Simulation summary

Calculations on P63mc AlN(10-10) on Cm InGa3N4(010) [wurtzite (11-20)] with r²SCAN+rVV10 yield a work of separation of 2.08 J/m², a shortest distance across of 1.93 Å and an interface dipole of -0.0458 eV.

Calculations on a film of tetragonal Ag4SiO4(101) on cubic C(111) with r²SCAN+rVV10 with HSE06 band edges yield a valence offset (film less substrate) of 0.519 eV.

Calculations on a vertical YOBr/In2Se3-oct heterostructure of monolayers with r²SCAN+rVV10 with HSE06 band edges yield an electron barrier from the lower sheet into the upper of 3.24 eV.

Calculations on the cubic NdSe(100)/tetragonal CdSiAs2(101) interface with r²SCAN+rVV10 (remark: this method failed a lab check: work of separation) yield a work of separation of 0.932 J/m².